ScPo (P63/mmc), (11-20) surface, 4.0 Å film
functional: r2SCAN+D3(BJ)
N(E) within ~0.2 eV of EF: 0.866 states/eV per atom